Computed values

| Crystal | Case | Theory | Remark | Result |
|---|---|---|---|---|
| hydroxylated α-Al₂O₃(0001) surface with 15.3 bridging OH groups per nm² | C atom (in C3H8AlO2; bonded to 3 H and C; one of 2 alike) of the adsorbed product of the step O-AlMe(OiPr)* + H2O → O-Al(OH)(OiPr)* + CH4 (earlier: AlMe2(OiPr) monomer binds at O-H and loses Me as CH4), adsorbed at an areal density of 0.73/nm² | r2SCAN on r2SCAN+rVV10 geometries | the product may have lower forms | Bader charge of C (ground state) 0.01 e; Bader charge of C (with the core hole, counting its charge) -1.10 e; adsorbate's gain of Bader electrons with the core hole (which overstates the charge transfer) 0.07; range of the initial-state C 1s shifts over the like atoms (highest less lowest) 0.06 eV |
| amorphous SiO2 with 4.1 Si-CH3 per nm² | surface C atom (bonded to 3 H, and to C of the adsorbate; 1.6 Å above the adsorbate-free surface's top heavy atom) beside reacted EtCOOH (turned into C4H9O2 (with CH3 from the slab, on Si)), coverage 0.69 per nm² | r2SCAN on r2SCAN+rVV10 geometries | one small patch, and a learned potential made the glass; other products may be lower | Bader charge of C (ground state) 0.02 e; Bader charge of C (with the core hole, counting its charge) -1.13 e |
| 0.25 ML O(fcc)/Ir(111)-(2×2) | C atom (in C2H5; bonded to 2 H and C, and to O of the surface) of reacted AlEt3 (split into C4H10Al (on Ir and O) and C2H5 (on O)), adsorbed at an areal density of 0.98/nm² | r2SCAN on r2SCAN+rVV10 geometries | other products may be lower | Bader charge of C (ground state) 0.53 e; Bader charge of C (with the core hole, counting its charge) -0.58 e; adsorbate's gain of Bader electrons with the core hole (which overstates the charge transfer) 0.87 |
| bare Mo(110) slab | C atom (bonded to 2 C, and to 3 Mo of the surface; one of 2 alike) of intact adsorbed 3-hexyne, adsorbed at an areal density of 0.89/nm² | r2SCAN on r2SCAN+rVV10 geometries | - | Bader charge of C (ground state) -0.65 e; Bader charge of C (with the core hole, counting its charge) -1.33 e; adsorbate's gain of Bader electrons with the core hole (which overstates the charge transfer) 0.92 |
| bare Ru(0001) | C atom (in C5O5W; bonded to O and W; one of 3 alike) of reacted W(CO)6 (split into C5O5W (on Ru) and CO (on Ru)), coverage 0.99 per nm² | r2SCAN on r2SCAN+rVV10 geometries | other products may be lower | Bader charge of C (ground state) 0.84 e; Bader charge of C (with the core hole, counting its charge) 0.20 e; adsorbate's gain of Bader electrons with the core hole (which overstates the charge transfer) 0.93; range of the initial-state C 1s shifts over the like atoms (highest less lowest) 0.28 eV |
| fluorinated monoclinic HfO2(-111), with 18.3 F per nm² | C atom (bonded to 2 O and C) of intact adsorbed acetic acid, coverage 0.76 per nm² | r2SCAN on r2SCAN+rVV10 geometries | the surface is metastable, as it has a lower form; a bond of the surface opens | Bader charge of C (ground state) 1.59 e |
| bare Co(0001) slab | C atom (in C4H10Ga; bonded to 2 H, C and Ga; one of 2 alike) of reacted GaEt3 (split into C4H10Ga (on Co) and C2H5 (on Co)), adsorbed at an areal density of 1.19/nm² | r2SCAN on r2SCAN+rVV10 geometries | other products may be lower | Bader charge of C (ground state) -0.30 e; Bader charge of C (with the core hole, counting its charge) -1.15 e; adsorbate's gain of Bader electrons with the core hole (which overstates the charge transfer) 0.65 |